Simulation summary

1. octafluorocyclobutane adsorbed on fluorinated rutile SnO2(110), with 4.7 terminal F and 4.7 bridging F per nm², not dissociated, surface concentration 0.78E14 cm-2: r2SCAN+rVV10 shortest adsorbate-surface F···F contact (non-bonded) 2.75 angstrom